Simulation summary

Compound	Symmetry	Method	Remark	Result
Mg4FeO5 (magnesium iron oxide)	P-1	r2SCAN+U	-	highest phonon frequency ω_max 685 cm^-1; frequency of the highest longitudinal optical (LO) mode at the Γ point 685 cm^-1; average phonon frequency 375 cm^-1; equivalent Debye temperature for the first phonon frequency moment 720 K; widest phononic band gap 0 cm^-1; vibrational energy at 0 K 69.8 meV atom⁻¹
N2 S1 Th2	P-3m1	DFT-r2SCAN	-	highest phonon frequency ω_max 610 cm^-1; frequency of the highest longitudinal optical (LO) mode at the Γ point 609 cm^-1; average phonon frequency 268 cm^-1; equivalent Debye temperature for the first phonon frequency moment 515 K; widest phononic band gap 0 cm^-1; vibrational energy at 0 K 49.9 meV atom⁻¹
Tutton salt Tl2Ni(SO4)2·6H2O	-	r2SCAN+U	-	highest phonon frequency ω_max 3524 cm^-1; frequency of the highest longitudinal optical (LO) mode at the Γ point 3524 cm^-1; average phonon frequency 918 cm^-1; equivalent Debye temperature for the first phonon frequency moment 1760 K; widest phononic band gap 1632 cm^-1; vibrational energy at 0 K 170.7 meV atom⁻¹
Ca3TaO6	R-3	DFT-r2SCAN	has imaginary modes; may be too low, without LO-TO splitting	highest phonon frequency ω_max 742 cm^-1
Ba7Cl2F12	P-6	DFT-r2SCAN	-	highest phonon frequency ω_max 355 cm^-1; frequency of the highest longitudinal optical (LO) mode at the Γ point 355 cm^-1; average phonon frequency 172 cm^-1; equivalent Debye temperature for the first phonon frequency moment 331 K; widest phononic band gap 11 cm^-1; vibrational energy at 0 K 32.1 meV atom⁻¹
Mo1 S4 Te2 W2	P3m1	r2SCAN+rVV10	has imaginary modes; may be too low, without LO-TO splitting	highest phonon frequency ω_max 423 cm^-1
Fe3 H6 O14 Rb1 Se2	R-3m	r2SCAN+U	-	highest phonon frequency ω_max 3623 cm^-1; frequency of the highest longitudinal optical (LO) mode at the Γ point 3623 cm^-1; average phonon frequency 675 cm^-1; equivalent Debye temperature for the first phonon frequency moment 1295 K; widest phononic band gap 2525 cm^-1; vibrational energy at 0 K 125.6 meV atom⁻¹
zinc indate	Pnma	DFT-r2SCAN	-	highest phonon frequency ω_max 732 cm^-1; frequency of the highest longitudinal optical (LO) mode at the Γ point 732 cm^-1; average phonon frequency 320 cm^-1; equivalent Debye temperature for the first phonon frequency moment 613 K; widest phononic band gap 0 cm^-1; vibrational energy at 0 K 59.4 meV atom⁻¹
C4H6O7Sr	P21	r2SCAN+rVV10	-	highest phonon frequency ω_max 3764 cm^-1; frequency of the highest longitudinal optical (LO) mode at the Γ point 3764 cm^-1; average phonon frequency 969 cm^-1; equivalent Debye temperature for the first phonon frequency moment 1860 K; widest phononic band gap 1357 cm^-1; vibrational energy at 0 K 180.3 meV atom⁻¹
YCuAl intermetallic	P-62m	DFT-r2SCAN	-	highest phonon frequency ω_max 307 cm^-1; average phonon frequency 170 cm^-1; equivalent Debye temperature for the first phonon frequency moment 327 K; widest phononic band gap 32 cm^-1; vibrational energy at 0 K 31.7 meV atom⁻¹; cV(298 K) 0.392 J/(g K)
La2BiN (lanthanum bismuth nitride)	P4/nmm	r2SCAN+rVV10	has imaginary modes; may be too low, without LO-TO splitting	highest phonon frequency ω_max 527 cm^-1
ruthenium monoboride	Immm	DFT-r2SCAN	-	highest phonon frequency ω_max 857 cm^-1; average phonon frequency 389 cm^-1; equivalent Debye temperature for the first phonon frequency moment 746 K; widest phononic band gap 83 cm^-1; vibrational energy at 0 K 72.3 meV atom⁻¹; cV(298 K) 0.329 J/(g K)
strontium thioindate	Cccm	r2SCAN+rVV10	-	highest phonon frequency ω_max 373 cm^-1; average phonon frequency 184 cm^-1; equivalent Debye temperature for the first phonon frequency moment 352 K; widest phononic band gap 0 cm^-1; vibrational energy at 0 K 34.2 meV atom⁻¹; cV(298 K) 0.361 J/(g K)
Rb2MnBr4	I4/mmm	r2SCAN+U+rVV10	-	highest phonon frequency ω_max 214 cm^-1; frequency of the highest longitudinal optical (LO) mode at the Γ point 214 cm^-1; average phonon frequency 87 cm^-1; equivalent Debye temperature for the first phonon frequency moment 168 K; widest phononic band gap 0 cm^-1; vibrational energy at 0 K 16.3 meV atom⁻¹
Ba4 S1 Te3	Pmmm	r2SCAN+rVV10	-	highest phonon frequency ω_max 196 cm^-1; frequency of the highest longitudinal optical (LO) mode at the Γ point 195 cm^-1; average phonon frequency 91 cm^-1; equivalent Debye temperature for the first phonon frequency moment 174 K; widest phononic band gap 0 cm^-1; vibrational energy at 0 K 16.9 meV atom⁻¹
dibarium trisilicate	P21/c	DFT-r2SCAN	-	highest phonon frequency ω_max 1163 cm^-1; average phonon frequency 452 cm^-1; equivalent Debye temperature for the first phonon frequency moment 867 K; widest phononic band gap 140 cm^-1; vibrational energy at 0 K 84.1 meV atom⁻¹; cV(298 K) 0.452 J/(g K)